Calculated properties

Task: estimate the GGA-PBEsol result for Se_Cl in Rb₃LaCl₆ [R3̄] (site fraction 1/18).
Answer: net spin moment of the cell 1 μB and largest spin moment on one atom 0.674 μB

Task: estimate the r²SCAN+D3(BJ) result for a neutral Ga vacancy (site 2 of 2) in NaAgGa2S4 [I-4] (32-atom cell).
Answer: net spin moment of the cell 3 μB and largest spin moment on one atom 0.233 μB

Task: estimate the GAM result for a neutral H interstitial in NaFeS2O8 [C2/m] (36-atom cell) (remark: not the ground state).
Answer: net spin moment of the cell 14 μB and largest spin moment on one atom 3.971 μB

Q: What does GGA-PBEsol give for Si substituting for P (site 3 of 5) in In5GaP5Sb [Pmm2] (1 in 20) (remark: doubtful)?
A: The net spin moment of the cell is 0.337 μB and the largest spin moment on one atom is 0.047 μB.

Q: What does SCAN+rVV10 give for Se_Al in MgAl₂O₄ [Cmcm] (site fraction 1/12)?
A: The net spin moment of the cell is 0.999 μB and the largest spin moment on one atom is 0.367 μB.

Task: estimate the GGA-PBEsol result for O_N (site 2 of 3) in alpha-P₃N₅ [C2/c] (site fraction 1/20).
Answer: net spin moment of the cell 1 μB and largest spin moment on one atom 0.162 μB

Task: estimate the r²SCAN result for Cr_Si in cubic perovskite SrSiO₃ (site fraction 1/8).
Answer: net spin moment of the cell 2 μB and largest spin moment on one atom 1.924 μB

Q: What does rSCAN give for Tl_Si (site 3 of 3) in orthorhombic BaSi₂ [Pnma] (site fraction 1/16)?
A: The net spin moment of the cell is 1 μB and the largest spin moment on one atom is 0.090 μB.

Q: What does r²SCAN give for Sb substituting for Mg in Li2MgCl4 [Cmmm] (1 in 4)?
A: The net spin moment of the cell is 0.998 μB and the largest spin moment on one atom is 0.382 μB.

Q: What does GGA-PBEsol give for Fe substituting for Cd in wurtzite CdTe [P63mc] (1 in 18)?
A: The net spin moment of the cell is 4 μB and the largest spin moment on one atom is 3.183 μB.

Task: estimate the GGA-PBEsol result for Te substituting for Br (site 3 of 6) in RbGaBr6 [P1] (1 in 18).
Answer: net spin moment of the cell 1 μB and largest spin moment on one atom 0.410 μB

Task: estimate the r²SCAN result for V_Cl (q = 0) in RbCaCl₃ [R3c] (30 atoms per supercell).
Answer: net spin moment of the cell 1 μB and largest spin moment on one atom 0.062 μB

Q: What does GGA-PBEsol give for P_Se in CsNa₂SbSe₄ [I4̄2m] (site fraction 1/16)?
A: The net spin moment of the cell is 1 μB and the largest spin moment on one atom is 0.470 μB.

Q: What does HSE give for Snᵢ (q = 0) in Sn₂HfSiO₆ [R3] (40 atoms per supercell) (remark: doubtful)?
A: The net spin moment of the cell is 2 μB.

Task: estimate the r²SCAN+D3(BJ)-ATM result for Ti_Y (next to 3 Ca, 12 Mg and 1 Y) in CaMg₈Y₃ [P3m1] (site fraction 1/9) (remark: doubtful).
Answer: net spin moment of the cell 2.093 μB

Q: What does r²SCAN give for Nb_Zr in K₂Li₂ZrTe₄ [C222] (site fraction 1/4)?
A: The net spin moment of the cell is 1 μB and the largest spin moment on one atom is 0.729 μB.

Q: What does r²SCAN give for As_Ga (q = 0) (site 2 of 5) in InGa₅As₄Sb₂ [P3m1] (36 atoms per supercell) (remark: doubtful)?
A: The net spin moment of the cell is 0.250 μB and the largest spin moment on one atom is 0.062 μB.

Q: What does GGA-PBEsol give for a neutral Mg vacancy in Mg2GeSi2O8 [C2/m] (26-atom cell)?
A: The net spin moment of the cell is 2 μB and the largest spin moment on one atom is 0.601 μB.

Q: What does r²SCAN+rVV10 give for Bi substituting for S (next to 3 Cd and 1 Mg) in Mg2Cd3HgS6 [Cm] (1 in 18)?
A: The net spin moment of the cell is 1 μB and the largest spin moment on one atom is 0.300 μB.

Task: estimate the HSE result for V_Te (q = 0) (next to 6 Pb) in Pb₃SnSe₂Te₂ [P4mm] (32 atoms per supercell) (remark: doubtful).
Answer: net spin moment of the cell 0.500 μB and largest spin moment on one atom 0.109 μB

Q: What does r²SCAN+D3(BJ) give for Cl_S in a sheet of Mg₂Ga₂S₂Se₃ (with 12.5% chlorine) (remark: doubtful)?
A: The net spin moment of the cell is 0.000 μB and the largest spin moment on one atom is 0.000 μB.

Q: What does LDA give for Mn substituting for Hg in HgO [P3221] (1 in 12) (remark: doubtful: the moment doesn't fit the electron count, so bands are partly filled on this k-mesh)?
A: The net spin moment of the cell is 4.46 μB and the largest spin moment on one atom is 4.206 μB.

Q: What does rVV10 give for Bᵢ (q = 0) in Al₃B₅N₅P₃ [Cm] (32 atoms per supercell) (remark: doubtful)?
A: The net spin moment of the cell is 0.241 μB and the largest spin moment on one atom is 0.059 μB.

Q: What does r²SCAN+rVV10 give for Hᵢ (q = 0) in KAgZrF₆ [P312] (27 atoms per supercell)?
A: The net spin moment of the cell is 1 μB and the largest spin moment on one atom is 0.263 μB.

Task: estimate the PBEsol+SOC result for Ag_Zn in Mg₄Zn₃O₇ [R3] (site fraction 1/6).
Answer: net spin moment of the cell 0.995 μB, largest spin moment on one atom 0.382 μB and largest orbital moment on one atom, in size 0.059 μB

Q: What does r²SCAN+D3(BJ) give for a neutral F vacancy in NaSrVF6 [P312] (27-atom cell)?
A: The net spin moment of the cell is 7 μB and the largest spin moment on one atom is 2.069 μB.

Q: What does r²SCAN give for Ag_Ca in Ca₂WO₅ [C2] (site fraction 1/8)?
A: The net spin moment of the cell is 1 μB and the largest spin moment on one atom is 0.419 μB.

Q: What does r²SCAN give for Cu substituting for Sn in Sn2TiO4 [P42/mbc] (1 in 8) (remark: doubtful: the moment doesn't fit the electron count, so bands are partly filled on this k-mesh)?
A: The net spin moment of the cell is 0.518 μB and the largest spin moment on one atom is 0.357 μB.

Task: estimate the GGA-PBEsol result for Zr_Bi in tetragonal scheelite BiVO₄ [I4₁/a] (site fraction 1/4).
Answer: net spin moment of the cell 1 μB and largest spin moment on one atom 0.300 μB

Q: What does r²SCAN+D3(BJ) give for V_Hg (q = 0) (site 3 of 3) in CdHg₅S₆ [P1] (24 atoms per supercell)?
A: The net spin moment of the cell is 0.000 μB and the largest spin moment on one atom is 0.000 μB.

Q: What does SOGGA give for W_Cu in 3R-CuInO₂ (site fraction 1/7) (remark: doubtful)?
A: The net spin moment of the cell is 1.095 μB.

Q: What does GGA-PBEsol give for Ga_Si (site 2 of 10) in GeSi₁₀C [P3m1] (site fraction 1/40) (remark: doubtful: the moment doesn't fit the electron count, so bands are partly filled on this k-mesh)?
A: The net spin moment of the cell is 0.728 μB and the largest spin moment on one atom is 0.045 μB.